Simulation summary

With r2SCAN, we obtain for an O atom (of a hydroxyl; neighbours Ga at 1.89 Å (which has 4 O), In at 2.22 Å (6 O); H at 0.966 Å; 0.97 Å from the defect) at interstitial H (charge +1; as a hydroxyl; nearest metals Ga at 2.5 Å, In at 2.7 Å, In at 3.0 Å, In at 3.3 Å and Zn at 3.5 Å) in amorphous In-Ga-Zn oxide (In:Ga:Zn = 2:1:1) (remark: not checked against measurements; a learned potential made the glass; without the cell's charged background, about 0.2 eV higher per unit of positive charge; with the core hole its sign may differ) an O 1s binding energy shift without final-state effects, relative to the O average in the defect-free film of 1.44 eV and an initial-state ΔBE(O 1s) vs. the same atom without the defect of 1.67 eV. With r²SCAN+rVV10, we obtain for a polar Pca2_1 ZrO2(001) slab between the V faces of two VN(111) electrodes shorted together (NaCl-type VN strained onto a film of 8 cation planes, sharp-interface monodomain model, polarization relative to the cubic CaF₂-type structure) (remark: not checked against measurements; the electrode is strained by up to 5.0%) an out-of-plane electric field Ez inside the film (negative if antiparallel to P) of 1.1 MV/cm. With RPBE, we obtain for the BH3 adsorption complex on clean Cu(111) (molecular adsorption, coverage 1.14 nm⁻²) (remark: the same calculation in r2SCAN+rVV10 missed its lab check; counts from the monomer, though the vapour can be largely dimers) an adsorption energy, defined as E(adsorbate/surface) − E(surface) − E(free adsorbate) of -0.99 eV. With LDA, we obtain for α-PbO2-type TiO2 co-doped with 2 V on Ti sites and 2 N on O sites in 8 formula units (most stable of the configurations tested, unstressed) (remark: the same calculation in r2SCAN+rVV10 missed its lab check; these methods wrongly put other TiO2 phases below rutile; the α-PbO2-type cell's phonons weren't tested) an energy relative to rutile of -18.3 meV per formula unit. With r²SCAN on r²SCAN+rVV10 geometries, we obtain for a C atom (bonded to 3 H and Hf, and to 3 Mo of the surface) of intact adsorbed HfCp2Me2 on adsorbate-free Mo(110) (coverage 0.89 × 10¹⁴ cm⁻²) (remark: partly dissociated, with a bond stretched by over 18%; at best metastable, as a reacted form is lower) a Bader charge on C in the ground state of -0.61 e, a Bader charge of C with the core hole (hole charge included) of -1.25 e and an extra electrons in the adsorbate's Bader volumes with the core hole relative to the ground state (overestimate of charge transfer) of 0.75. With ωB97M-V/SMD//B3LYP-D4, we obtain for the aqueous cleavage of the B-N bond of B(OH)2-NHBH2 (a cluster model of boron nitride) by F⁻ (1 M etchant, 3 more waters treated explicitly, associative channel) (remark: this method missed its lab check) a gas-phase electronic energy term in the Gibbs free energy barrier ΔG‡ at 25 °C of -3.0 kJ/mol, an implicit solvation contribution to the free energy barrier at 25 °C of 56.8 kJ/mol, a contribution of the zero-point energy change to the free energy of activation at 25 °C of 3.3 kJ/mol, a ΔH_therm contribution to ΔG‡(25 °C) of -3.6 kJ/mol and an entropic contribution (−TΔS‡) to the Gibbs free energy of activation at 25 °C of 60.9 kJ/mol. With HSE06, we obtain for nickel on the yttrium site (Ni_Y) in Al3N4Y in #8 (ordered alloy) a r_min(Ni–N), charge state q = +4 of 1.76 angstrom, a distance of the Ni atom from the lattice site, charge +4 of 0.59 angstrom, a r_min(Ni–N), charge state q = +3 of 1.71 angstrom, a distance of the Ni atom from the lattice site, charge +3 of 0.50 angstrom, a r_min(Ni–N), charge state q = +1 of 1.85 angstrom and a distance of the Ni atom from the lattice site, charge +1 of 0.09 angstrom. With transition-state theory on r²SCAN+rVV10, we obtain for the reaction N-H* + Mo(NtBu)2(NMe2)2 → N-Mo(NtBu)2(NMe2)* + HNMe2 (Mo(NtBu)2(NMe2)2 = bis(tert-butylimido)bis(dimethylamido)molybdenum) at a full inhibitor layer of acetic acid (bound by AcOH + NH2* → C2H3O2* + NH3; 4.3 per nm²), less one molecule per cell, on amorphous Si3N4 with 4.3 NH2 and 4.3 NH per nm² (1.16 nm² cell, gas at 10 Pa) (remark: not checked against measurements; an unconfirmed saddle; its edge-sharing tetrahedra may be unusually reactive; one patch of a glass that a learned potential made; the separated products may be too high; the slab has a lower form; with estimated vibrations) a log10 of the net rate per site in s⁻¹ at 150 °C, for this reaction in the absence of competing ones of -14.9, a log10 of the net rate per site in s⁻¹ at 250 °C, for this reaction in the absence of competing ones of -13.3 and a log10 of the net rate per site in s⁻¹ at 350 °C, for this reaction in the absence of competing ones of -12.2. With RPBE, we obtain for a Si dangling bond bonded to two Si atoms and one Ge atom near the SiO2/strained Si0.5Ge0.5(001) interface, Si0.5Ge0.5 at the in-plane lattice constant of Si (0.8 Å into the Si0.5Ge0.5 from interface 2, total charge 0, reaction: Si• + HF → Si-F + H) (remark: one path at one site in one model; the released atom ends up bonded, not free; not checked against measurements) a ΔE‡ (forward) of 1.08 eV, an activation energy for the reverse reaction, Ea,r of 1.90 eV and a reaction energy of -0.82 eV. With harmonic transition-state theory on optB88-vdW//rev-vdW-DF2, we obtain for the reaction Ti(CH3CH(CH3)O)(CH3C(CH3)O)* → Ti(CH3CH(CH3)O)* + CH3C(CH3)O* on N/Ti-terminated TiN(100) (remark: the same calculation in rev-vdW-DF2 missed its lab check on barriers) a 200 °C forward rate constant, log10(k/s⁻¹) of -12.4, a 300 °C forward rate constant, log10(k/s⁻¹) of -7.5, a 400 °C forward rate constant, log10(k/s⁻¹) of -4.0 and a log₁₀(k_−1/s⁻¹), reverse step, per site with θ = 1 for each reacting adsorbate, T = 300 °C of 9.7. Calculations on the reaction [C2H3O2]* + Ru(tmm)(CO)3 → [C2H3O2]Ru(tmm)(CO)2* + CO (Ru(tmm)(CO)3 = tricarbonyl(trimethylenemethane)ruthenium) at a full inhibitor layer of acetic acid (bound by AcOH + OH* → C2H3O2* + H2O; 5.7 per nm²) on Co native oxide surface model: wurtzite CoO(0001), 5.7 OH/nm², all bridging (1.40 nm² surface unit cell, gas-phase pressure of 10 Pa) with transition-state theory on optB88-vdW//r²SCAN+rVV10 (remark: not checked against measurements; an unconfirmed saddle; this method nearly closes the oxide's gap; with estimated vibrations) yield an activation energy of the reaction from the adsorbed state, from the local Arrhenius slope at 250 °C of 2.04 eV, a log10 of the surface reaction rate constant relative to the adsorbed state, k in s⁻¹, T = 250 °C of -6.6, a base-10 logarithm of the reverse rate coefficient in s⁻¹ at 250 °C of 8.4 and a decadic logarithm of the reaction probability per incident molecule at 250 °C of -19.8. Calculations on V_O + Cl near the interface of a-HfO2 on a-In2O3 (2.4 Å into the a-In2O3 from interface 1) with HSE06 (remark: one site in one model) yield a net spin moment of the cell at charge +2 of 1 μB, a minimum bond length at the Cl atom (Cl–In bond), charge state +2 of 2.552 angstrom, an intrinsic atomic orbital (IAO) partial charge of Cl in charge state +2 of -0.11 e and a maximum on-site spin moment from Hirshfeld partitioning, on O, charge state +2 of 0.72 μB. Calculations on a platinum interstitial (Pt_i) in wurtzite gallium(III) nitride in #186 (net magnetization 0 μB (q = +2), 1 μB (q = +1)) with HSE06 yield a mass-weighted displacement ΔQ between charge states +2 and +1 of 8.08 amu^½ Å and a largest single-atom relaxation between charge states +2 and +1 of 0.43 angstrom. Calculations on an In atom (bonded to 4 O at 2.04 to 2.10 Å) in low-density a-InGaZnO4 (ρ = 5.24 g/cm³) (defect-free quenched configuration #8) with LAK on r²SCAN geometries (remark: such values missed their lab check, which had only other elements; a learned potential made the glass) yield a C_Q(¹¹⁵In) of -201 MHz. With r²SCAN+rVV10, we obtain for Si(100) slab with Br surface coverage of 3.4 atoms per square nanometre, built from the bare p(2×2) surface with buckled dimers (surface unit cell of 1.18 nm²) (remark: this method missed its lab check on level shifts) an E_VBM − E_vac of the slab of -5.65 eV and a LUMO level of the slab relative to vacuum of -4.94 eV. With scalar-relativistic r²SCAN, we obtain for an isolated pair of neutral C and Cu atoms (lowest electronic state found, positive if the Cu end is positive) a net electric dipole at a pair distance of 0.4 Å of -1.65 D, a net electric dipole at a pair distance of 0.45 Å of -1.10 D, a net electric dipole at a pair distance of 0.5 Å of 0.04 D, a net electric dipole at a pair distance of 0.6 Å of -0.21 D, a net electric dipole at a pair distance of 0.7 Å of -0.32 D and a net electric dipole at a pair distance of 0.8 Å of -0.17 D. Calculations on an isolated pair of neutral V and In atoms (lowest electronic state found, relative to the separate atoms) with scalar-relativistic MP2 (remark: not checked against measurements) yield an energy relative to the separated atoms at R = 0.3 Å of 7404.8 eV, an energy relative to the separated atoms at R = 0.35 Å of 4984.8 eV, an energy relative to the separated atoms at R = 0.4 Å of 3487.3 eV, an energy relative to the separated atoms at R = 0.45 Å of 2519.6 eV, an energy relative to the separated atoms at R = 0.5 Å of 1871.3 eV and an energy relative to the separated atoms at R = 0.6 Å of 1036.4 eV. Calculations on a nitrogen interstitial (N_i) in quartz (silicon dioxide) in #154 (total spin moment of 1 μB in the -2 charge state and 0 μB in the -3 charge state, with a metastable structure in the -3 charge state) with r2SCAN (remark: one charge is never the lowest (negative U); an unsure charge correction; such energies were too low in their lab check) yield a vertical defect-to-conduction-band transition energy, initial charge -3 of 2.79 eV and a vertical photoluminescence energy for hole capture at charge -3 of 3.82 eV. Calculations on the aqueous-phase association [MoO2(OH)2(H2O)] + C2H4O2 ⇌ [MoO2(C2H3O2)(OH)(H2O)2] (ligand, in any protonation state: acetate) with ωB97M-V/SMD//B3LYP-D4 with 12 explicit outer waters plus a DLPNO-CCSD(T) correction found without them (remark: not checked against measurements, and ωB97M-V/SMD's mean absolute error on binding constants is 1.8 log units) yield a log10(Keq) at T = 25 °C of 5.0. With PBEsol (partly with r²SCAN force constants) + T-matrix, we obtain for molybdenum on the carbon site (Mo_C) in 4H-silicon carbide (polytype 4H, h site, charge q = +2, relaxed off-site into a configuration resembling Mo_i–V_C) (remark: not checked against measurements; the defect's scattering is probably a little low; a weak resonance can come from the cell's size; from a small supercell, whose images affect the defect strongly) a resonance frequency for phonon scattering of 3.0 THz. With scalar-relativistic LDA, we obtain for a pair of neutral Cu and Ir atoms in vacuum (lowest electronic state found, head-on collision, vs. center-of-mass energy) (remark: not checked against measurements) a distance of closest approach at 300 eV of 0.868 angstrom, a distance of closest approach at 1000 eV of 0.655 angstrom and a distance of closest approach at 3000 eV of 0.4818 angstrom. With ωB97M-V//ωB97X-D3(BJ), we obtain for the gas-phase dissociative ionization e⁻ + Ru(allyl)I → RuI⁺ + allyl + 2 e⁻ (remark: not checked against measurements) a thermochemical threshold at 0 K of 10.93 eV. With HSE06 on r²SCAN geometries, we obtain for an O atom (bonded to 1 In and 2 Zn; to 3 In and 1 Zn without the defect; 1.49 Å from the defect) at interstitial H (charge -1; as a hydroxyl; nearest metals Zn at 2.5 Å, Zn at 2.6 Å, Zn at 2.7 Å, In at 2.8 Å and Zn at 3.0 Å) in amorphous indium zinc oxide with an atomic In:Zn ratio of 1:1 (remark: such values missed their lab check; a learned potential made the glass; it may ionize in a larger cell; metals trap two of the electrons, and in HSE06 such forms are almost never as stable as charge +1; includes a lasting rearrangement of the glass) a C_Q(¹⁷O) of -2.48 MHz. With PBEsol, we obtain for NaCl-type MgO with 1 Be substituted for Mg per 16 formula units ((111)-oriented single-domain R3m film, misfit strain um = 0%, pseudocubic axes ordered a ≤ b ≤ c, 0 K, fixed-strain boundary conditions) (remark: the same calculation in r2SCAN+rVV10 missed its lab check; r2SCAN+rVV10 misses the rise in permittivity seen in real (Be,Mg)O films) an isotropic average of the static dielectric tensor of 10.5, an out-of-plane static dielectric constant of 10.3, an εs along a of 10.5, a static relative permittivity along the b axis of 10.5 and a c-axis static κ of 10.5.